DFT results

With DFT (r2SCAN), we obtain for Ta10NiIr (P-1) (remark: doubtful: the cell and its end members may not have kept one structure) a mixing energy relative to Ta₅Ir and Ta₅Ni in the C2/m structure of -2.692 meV atom⁻¹.